Calculated properties

crystal & case & functional & remark & O K-edge absorption onset shift relative to the same atom without the defect [eV] & O K-edge XAS spectral centroid relative to that of the same atom in the absence of the defect [eV] \\
\hline
InGaZnO$_4$ (amorphous) & O atom (neighbours Ga at 1.91 Å (which has 3 O), Zn at 2.02 Å (4 O), Zn at 2.07 Å (4 O), Zn at 2.08 Å (4 O); 2.74 Å from the defect) at an O vacancy (charge 0; the missing O was bonded to 2 Ga and 1 Zn; nearest metals Ga at 1.4 Å, Ga at 1.5 Å, Zn at 2.8 Å, In at 2.9 Å and In at 3.4 Å) & LAK with a full core hole on r2SCAN geometries & such values missed their lab check; a learned potential made the glass; includes a lasting rearrangement of the glass & -0.21 & -0.04 \\